Simulation summary

Q: What does r2SCAN give for AlB2 (I4_1/amd)?
A: The current spin polarization P (majority minus minority) is 0.00 %, the minimum directional plasma frequency is 7.06 eV, the plasma frequency maximized over polarization directions is 8.22 eV, the electron mean free path–resistivity product λρ_0 is 9.9 10⁻¹⁶ Ω m², the product of bulk resistivity and mean free path along the most favourable axis is 8.9 10⁻¹⁶ Ω m² and the product of bulk resistivity and mean free path along the least favourable axis is 12.5 10⁻¹⁶ Ω m².

Q: What does r2SCAN give for CoNi4Zn2Si8 (I-4m2)?
A: The shear modulus is 60 GPa and the Young's modulus is 162 GPa.

Q: What does r²SCAN, with independent particles give for Ta2OsIrSi2 (Pmc2_1)?
A: The extinction coefficient κ of the film at a wavelength of 193 nm is 2.21, the thin-film refractive index (n) at λ = 193 nm is 2.36 and the thickness needed to block 193 nm light to OD 3 is 47 nm.

Q: What does r2SCAN give for the (010) surface of Na4F (Cmcm)?
A: The specific surface energy is 0.08 J m-2.

Task: estimate the HSE06 result for PbReO4F (P-1).
Answer: calculated band-gap energy 4.46 eV

Q: What does r²SCAN+rVV10 give for TiSeS (R3m)?
A: The enthalpy of formation is -1.39 eV atom⁻¹.

Q: What does HSE06+D3 give for SOF2 (P2_1)?
A: The calculated band-gap energy is 7.02 eV.

Q: What does r2SCAN give for MgAl2S4 (Cmcm)?
A: The mass density is 2.14 g/cc, the E_hull (compound itself excluded from the hull) is 38 meV per atom and the crystal binding energy relative to isolated atoms is 4.32 eV atom⁻¹.

Q: What does r²SCAN+rVV10 give for monoclinic ZrO2 (P2_1/c)?
A: The mass density is 5.84 g/cc and the crystal binding energy relative to isolated atoms is 7.69 eV atom⁻¹.
In experiments on ZrO2 (P21/c), the density is 5.7 g/cm³ (baddeleyite, specific gravity) and the cohesive energy is 7.59 eV per atom (atomization enthalpy at 298 K, from measured heats, thermochemical cycle).

Task: estimate the HSE06 result for stannite Cu2HgSiTe4 (I-42m).
Answer: calculated smallest direct band-gap energy E_g,dir 0.88 eV, mass density 6.38 g/cc and E_hull (compound itself excluded from the hull) -19 meV per atom
In experiments on it, the density is 6.551 g/cm³ (stannite, 300 K, X-ray).

Task: estimate the r2SCAN result for a (100) slab of pyrite-type NiS2 (Pa-3).
Answer: specific surface energy 0.53 J m-2

Task: estimate the phonons alone in r²SCAN, at 300 K result for Ti9Si7 (I-42m) (spin-orbit: if heavy).
Answer: intrinsic (phonon-limited) resistivity ρ_e-ph at room temperature (r²SCAN plus SOC correction, if any) 57.10 μΩ cm and conduction-electron mean free path at room temperature calculated with r2SCAN plus any correction for spin-orbit interaction 5.8 nm

Task: estimate the r2SCAN result for HfCu (P4/nmm).
Answer: enthalpy of formation -0.15 eV atom⁻¹

Q: What does r²SCAN with the coupling to phonons give for Y2Sc3Se5 (R-3m)?
A: The Sommerfeld constant γ from r2SCAN is 18.63 mJ/(mol K²).

Q: What does DD-r²SCANH with spin-orbit coupling give for PbTi2SnO6 (R3m)?
A: The DD-r²SCANH E_g(min. direct) − E_g(fundamental) is 0.13 eV.

Task: estimate the Boltzmann transport at a constant relaxation time (r²SCAN's bands fitted to HSE06's, with spin-orbit coupling) result for ZnSb2 (P41212) (temperature: 600, bands: hse06, doping: 19).
Answer: S (p = 10¹⁹ cm⁻³, T = 600 K, constant τ) 366 uV/K, m*_cond (10¹⁹ holes/cm³, 600 K) 0.83 m_0, hole Fermi-surface complexity factor (carrier density 10¹⁹ cm⁻³, T = 600 K) 1.0, p-type PF_max (600 K, τ = 10 fs) 11.6 μW/(cm K²), doping-optimized p-type power factor along the most favorable axis at 600 K for a 10 fs scattering time 15.1 μW/(cm K²) and best-to-worst-axis S²σ ratio at 600 K, at the hole concentration that maximizes the best-axis S²σ 3.3

Q: What does r²SCAN+rVV10 give for CaNb2O4 (Pbcm)?
A: The K_0 is 164 GPa.

Q: What does r²SCAN+U give for V2W2O11 (R-3m)?
A: The mass density is 5.02 g/cc and the E_hull (compound itself excluded from the hull) is 50 meV per atom.

Task: estimate the r2SCAN result for BiBO3 (Cc).
Answer: K_0 83 GPa

Q: What does r2SCAN give for NaSrCaAu2 (P42/mnm)?
A: The cell volume per atom is 27.7 Å^3/atom.

Task: estimate the r2SCAN result for LiCa2C12As (P-3m1).
Answer: enthalpy of formation -0.27 eV atom⁻¹

Task: estimate the HSE06 result for MnAlSi (I4mm).
Answer: smallest vertical energy difference, up to 5 eV, between the electron band and the next band near the conduction band edge in HSE06 1.31 eV

Task: estimate the r2SCAN result for a (102) slab of ordered Sr0.5Ca0.5MnBiH (Pmma).
Answer: specific surface energy 0.62 J m-2

Q: What does r2SCAN give for a (011) slab of Y2Sc2Te3Se2S2 (P-1)?
A: The IP is 5.64 eV.

Q: What does r²SCAN+D4 give for Y2HfC2 (P-3m1)?
A: The cell volume per atom is 18.2 Å^3/atom.

Q: What does r²SCANh give for Zn2Ti3O8 (R32)?
A: The calculated smallest direct band-gap energy E_g,dir is 3.62 eV, the mass density is 4.63 g/cc and the E_hull (compound itself excluded from the hull) is 95 meV per atom.
When ZnTi1.5O4 (alloy, spinel, Fd-3m) is measured, the density is 4.52 g/cm³ (X-ray density).

Task: estimate the r²SCAN+U result for Cs4FeRuO6 (Amm2).
Answer: mass density 4.67 g/cc and E_hull (compound itself excluded from the hull) 95 meV per atom

Q: What does r2SCAN give for a (112) slab of ScTi(BO3)2 (P-1)?
A: The specific surface energy is 0.94 J m-2.

Q: What does r²SCAN+U give for CuTa2O6 (P21/c)?
A: The cell volume per atom is 11.3 Å^3/atom.

Q: What does r²SCAN+D4 give for TaW4H (Cmcm)?
A: The cell volume per atom is 14.0 Å^3/atom.

Task: estimate the r2SCAN result for SnSb4As3 (Pm).
Answer: K_0 34 GPa

Task: estimate the Boltzmann equation in PET-MAD, on a structure that the potential relaxed and DFT didn't result for LiBC (P-6m2) (temperature: 300).
Answer: average κ_L at room temperature (MLIP, BTE) 77.86 W m⁻¹ K⁻¹, maximum directional lattice thermal conductivity κ_lat at room temperature (BTE with MLIP force constants) 105.64 W m⁻¹ K⁻¹, lattice thermal conductivity along the least conductive direction at room temperature (BTE, machine-learned potential) 22.30 W m⁻¹ K⁻¹, κ_ph anisotropy ratio (max/min, 300 K, MLFF + BTE) 4.74, average isotopically pure lattice thermal conductivity at room temperature (BTE, machine-learning potential) 85.72 W m⁻¹ K⁻¹ and mode-averaged relative phonon linewidth ⟨Γ/ω⟩ (MLFF + BTE, 300 K) 0.99 %